Pt$_{2}$B (Pnnm, no. 58) was studied in DFT (PBEsol), where its density of states within about 0.2 eV of the Fermi level equals 0.242 states/eV per atom, its shear modulus (Hill average) equals 61.82 GPa, its Young's modulus (Hill average) equals 171.5 GPa, its Poisson's ratio (Hill average) equals 0.387, its longitudinal speed of sound in a polycrystal equals 4.416 km/s and its transverse speed of sound in a polycrystal equals 1.893 km/s. Within PBEsol+SOC, KPrO$_{2}$ (R$\bar{3}$m, no. 166) is found to have a density of states within about 0.2 eV of the Fermi level of 1.417 states/eV per atom, a largest spin moment on one atom of 1.833 μB and a largest orbital moment on one atom, in size of 1.302 μB. Within r2SCAN+SOC, BaAl$_{2}$Sn$_{2}$ (P4/nmm, no. 129) (remark: doubtful) is found to have a density of states within about 0.2 eV of the Fermi level of 0.365 states/eV per atom. Within DFT (PBEsol), the (11$\bar{2}$0) LaAuSi surface (P$\bar{6}$m2, no. 187) (6.5 Å film) is found to have a density of states within about 0.2 eV of the Fermi level of 0.651 states/eV per atom.